Computed values

Formula; Symmetry; Theory; Result
orthorhombic FeAm2SbO7; Imma; r²SCAN+U shifted to the HSE06 gap; "n_∞ 2.21; optical dielectric constant 4.90; refractive index n (λ = 589 nm) 2.43; double refraction at long wavelengths 0.073; birefringence (λ = 589 nm) 0.123; direct absorption onset at α = 1 μm⁻¹ 2.30 eV"
triclinic C8H8Cl2O4S; P-1; r²SCAN+rVV10 shifted to the HSE06 gap; "n_∞ 1.71; optical dielectric constant 2.92; refractive index n (λ = 589 nm) 1.73; double refraction at long wavelengths 0.094; birefringence (λ = 589 nm) 0.101; Abbe's number 44"